When a Ni atom (in HNiS; bonded to S, and to 2 O of the surface) of the adsorbed product of the step O-Ni(C5H5)* + H2S → O-Ni(SH)* + CpH (earlier: NiCp2 binds at O-H and loses Cp as CpH) on α-cristobalite SiO2(101) with 4.9 single silanols per nm² (coverage 0.61 per nm²) is calculated with r2SCAN+rVV10 (remark: the product may have lower forms), the Ni-S bond distance is 2.13 Å, the shortest adsorbate–surface Ni–O distance is 1.80 Å, the d$_{max}$(Ni–O_surf) is 2.09 Å and the Δz above the uppermost heavy atom of the adsorbate-free surface is 0.7 Å.